Computed values

At the r2SCAN+U level, cobalt indium aluminum oxide (Co2InAlO6) (space group #146) shows a volume per atom of 9.5 Å³ per atom. At the r2SCAN+rVV10 level, AuSb2Xe2F12 (space group #2) shows a shear modulus of elasticity of 9 GPa and an E of 23 GPa. According to r2SCAN+U, strontium copper oxide (Sr2CuO3) (space group #71) has a bulk elastic modulus of 108 GPa. At the DFT (r2SCAN) level, copper zinc oxide (Cu3ZnO4) (space group #115) shows a largest local moment of 0.61 Bohr magnetons, a net magnetization of 0.00 T and a magnetic energy difference ΔE = E_other − E_FM (lowest-energy other order) of -39 meV per magnetic atom. According to DFT (r2SCAN), titanium copper silicide (TiCuSi) (space group #62) has a volume per atom of 13.6 Å³ per atom. At the DFT (r2SCAN) level, Ca3Ru4Ge4 (space group I-43m) shows a magnetization M of 0.00 Bohr magnetons per atom. According to DFT (r2SCAN), the (01-15) facet of Mn-Co compound Mn2Co3 (space group #166) has a work function φ of 4.60 eV. At the derived from r2SCAN and from the RPA on formation and cohesion (on r2SCAN's orbitals) level, rhombohedral Ni3Se2 (space group #155) shows a formation energy difference (RPA − DFT) of 0.01 eV/atom. According to DFT (r2SCAN), zirconium rhodium silicide (Zr2Rh3Si4) (space group #64) has a ρ of 7.44 g cm⁻³, an energy relative to competing phases of -6 meV/atom, a cohesive energy E_c of 6.15 eV/atom and a DOS(E_F) of 0.32 per eV per atom. At the DFT (r2SCAN) level, magnesium nickel phosphide (MgNi3P2) (space group #59) shows a ρ of 5.81 g cm⁻³, an energy relative to competing phases of 6 meV/atom, a cohesive energy E_c of 4.34 eV/atom and a DOS(E_F) of 0.61 per eV per atom. At the DFT (r2SCAN) level, dysprosium cobalt boride (DyCo4B) (space group #191) (remark: 4f moments left out; the magnetic order is undecided) shows a magnetization M of 0.81 Bohr magnetons per atom. Experimentally, it has a saturation moment per atom of 1.03 μB (CeCo4B type, 4.2 K). According to r2SCANh, LiBa3Sc2GaAs2O5 (space group #119) has a volume per atom of 17.8 Å³ per atom. At the r2SCAN+rVV10 level, the (101) facet of rhodium vanadium telluride (RhVTe2) (space group #11) shows a surface energy γ of 0.75 J m⁻². According to DFT (r2SCAN), Zn2ZrGeN4 (space group Pc) has a ΔE_f of -0.71 eV/atom. According to r2SCAN+U, strontium manganese technetium oxide (Sr2MnTc3O9) (space group #62) has a largest local moment of 4.29 Bohr magnetons, a net magnetization of 0.00 T and a magnetic energy difference ΔE = E_other − E_FM (lowest-energy other order) of -225 meV per magnetic atom. At the DFT (r2SCAN) level, the (110) facet of lithium niobium manganese hydride (Li6Nb4Mn5H30) (space group #79) (remark: perhaps lowered by a distortion) shows a surface energy γ of 0.60 J m⁻².